## ZnCd5Se3S3 [Pm]
LDA results
remark: doubtful: it includes the strain energy of another functional's geometry
ΔEf: -0.6 eV per atom

## EuRu2As2 [I4/mmm, No. 139]
PET-OMat-S (machine-learned potential) results
ΔEf: -0.7 eV per atom

## Mn4ZnGaC2 [P-6m2, No. 187]
PBEsol results
lowest optical phonon frequency at Γ (imaginary shown as negative): 85.49 1/cm

## Mn3Ni(0001) surface [P6_3/mmc, No. 194], 5.9-Å-thick slab
PBEsol results
remark: doubtful
vacuum work function: 5.3 eV

## La2FeAlO6 [C2/m, No. 12], substitutional zinc impurity at the aluminum site (ZnAl), sublattice concentration 1/4
HSE06 results
remark: not the ground state
calculated largest spacing between adjacent energy levels near the Fermi level: 1.999 eV
calculated energy gap between occupied and unoccupied states: 0.000 eV
net magnetic moment of the simulation cell (spin only): 19 Bohr magnetons
maximum spin magnetic moment on a single atom: 4.099 Bohr magnetons

## Heusler ScPd2Sn [Fm-3m], (110) surface, 11.5 Å film
r2SCAN+SOC results
density of states within about 0.2 eV of the Fermi energy: 0.444 states/eV per atom

## RuRh2Pt [I4/mmm, No. 139]
optB86b-vdW results
density of states within about 0.2 eV of the Fermi energy: 1.147 states/eV per atom
avg. Fermi velocity vF: 4.621 10⁵ m/s

## TiV2Mn [Immm, No. 71], neutral titanium-on-vanadium antisite defect (Ti_V), vs. pure elements, 36 atoms/cell
HSE06 results
remark: doubtful: it includes the strain energy of another functional's geometry
E_f: 0.2 eV

## Y4Cu4O4SeS3 [I4mm, No. 107]
PBEsol results
ΔEf: -2.1 eV per atom

## ordered Ga0.875Al0.125P0.375As0.625 [Cm, No. 8], substitutional nitrogen impurity at the phosphorus site (NP) (site 3 of 3), sublattice concentration 1/6
r2SCAN results
ΔE_sub: 0.9 eV

## VSn3S3Se5 [Pm, No. 6]
optPBE-vdW results
net magnetic moment μ: 0.1 μB/atom

## CsLaTe2(11-20) surface [R-3m, No. 166], 7.0-Å-thick slab
PBEsol results
electron affinity: 2.7 eV

## VIrO5 [C2/c, No. 15], neutral iridium vacancy (Vac_Ir), periodic cell with 28 atoms
PBEsol results
density of states within about 0.4 eV of the Fermi energy: 0.422 states/eV per atom
spin polarization near the Fermi level: -0.55 %
net magnetic moment of the simulation cell (spin only): 0.594 Bohr magnetons
maximum spin magnetic moment on a single atom: 0.252 Bohr magnetons

## ordered CuS0.5Te0.5(1 1 0) surface [I-42d, No. 122], 3.9-Å-thick slab
PET-OMAD-S (machine-learned potential) results
surface energy per unit area: 0.4 J/m2

## Zr3AlC2 MAX phase [P6_3/mmc, No. 194], substitutional calcium impurity at the zirconium site (CaZr) (6-fold site), sublattice concentration 1/18
LDA results
remark: doubtful: it includes the strain energy of another functional's geometry
ΔE_sub: 3.7 eV

## ZrRu3C [Pm-3m, No. 221], substitutional yttrium impurity at the zirconium site (YZr), sublattice concentration 1/8
r2SCAN+D3(BJ) results
ΔE_sub: 0.4 eV